DFT results

interstitial O at the asymmetric 77° grain boundary (9 -5 -4 -3)/(-3 8 -5 -7) in hcp Ru, site ranked 47 of 116 from the most stable by a learned potential, 1.09 solute atoms per nm² / RPBE (remark: not checked against measurements) / energy change on moving the solute from its most stable site in bulk Ru to this site (negative if bound) -0.96 eV